Calculated properties

## tetragonal Ti2N2O [I4/mmm], at the lattice parameters of Zr2N2O
r2SCAN results
mean distance to the nearest neighbour: 2.038 Å
mean distance from the Ti site to its 5 nearest neighbours: 2.121 Å

## Zn5S3Se2 [R-3m]
PET-MAD-S 1.6 (machine-learned potential) results
volume: 17.2 Å³/atom

## cubic Cd2ScZn [F-43m]
PBEsol results
bulk modulus: 80 GPa

## cubic In4PBi3 [P-43m], at the lattice parameters of In4AsBi3
SG4 results
remark: without LO-TO splitting
highest zone-center phonon frequency: 253 cm-1

## PdAgZn [I4mm]
LDA results
lowest optical phonon at the zone centre (negative if imaginary): 129.2 cm⁻¹

## tetragonal Ca3SnSe4 [P4/mmm], under biaxial strain of -0.8% in the (001) plane
AM05 results
volume: 25.9 Å³/atom

## tetragonal EuAgTeF [P4/nmm], at the lattice parameters of EuAgSeF
BEEF-vdW results
largest spin moment on one atom: 6.661 μB

## full-Heusler TaFe2Al, under biaxial strain of +0.8% in the (110) plane
HSE12s results
computed band gap: 1.75 eV

## M'-YTaO4 [P2/c], -2% biaxial strain in the (100) plane
r2SCAN results
static dielectric constant: 15.3

## cubic Sr3FeO [Pm-3m]
r2SCAN results
density of states within about 0.4 eV of the Fermi level: 1.273 states/eV per atom
spin polarisation near the Fermi level: -58.12 %
largest spin moment on one atom: 3.223 μB

## rhombohedral VFeF6 [R-3]
PET-OMat-S (machine-learned potential) results
lowest optical phonon at the zone centre (negative if imaginary): 92.67 cm⁻¹

## monoclinic Ba2Al3GaSe8 [Pm]
r2SCAN results
density: 4.281 g/cm³
mean distance to the nearest neighbour: 2.536 Å
lattice constant a: 6.232 Å
lattice constant b: 11.49 Å
lattice constant c: 6.515 Å
β of the conventional cell: 118.5 °

## Sc2ZnSiO6 [R3]
PBEsol results
formation energy: -2.91 eV/atom

## monoclinic CsKO2 [C2/c]
PBEsol results
hole mass (harmonic mean over directions): 3.423 m_e
shear modulus (Hill average): 9.40 GPa
Young's modulus (Hill average): 25.34 GPa
Poisson's ratio (Hill average): 0.348
longitudinal speed of sound in a polycrystal: 3.246 km/s
transverse speed of sound in a polycrystal: 1.567 km/s

## monoclinic Nb10SnPb [C2/m], -2.25% strain applied along the [100] axis
PET-OMAD-S (machine-learned potential) results
lowest optical phonon at the zone centre (negative if imaginary): 68.46 cm⁻¹

## tetragonal SrCaS2 [P4/mmm], under biaxial strain of -1.5% in the (001) plane
r²SCANh results
computed band gap: 3.39 eV

## NiS2 [P-3m1]
rVV10 results
lowest optical phonon at the zone centre (negative if imaginary): 215.9 cm⁻¹

## monoclinic Ni4Au [C2/m]
r2SCAN results
volume: 12.3 Å³/atom

## trigonal W2SnS4Se2 [P3m1]
rVV10 results
volume: 21.1 Å³/atom

## orthorhombic Ge2Si [Imm2]
r2SCAN results
volume: 21.8 Å³/atom

## β-V2O5 [P21/m]
HSE06+D3(BJ) results
formation energy: -2.24 eV/atom
expt.: V2O5 (orthorhombic, Pmmn): formation enthalpy = -1551 kJ/mol, or -2.296 eV/atom (298 K)

## tetragonal TiSi3C4 [P-4m2]
N12-SX results
computed band gap: 1.77 eV

## hexagonal SiSn [P-6m2], 2 GPa
r2SCAN results
change in volume: -2.905 %

## Hf2VMo2 [R-3m], +1.2% uniaxial strain along [11-20]
r2SCAN results
mean transverse strain: -0.429 %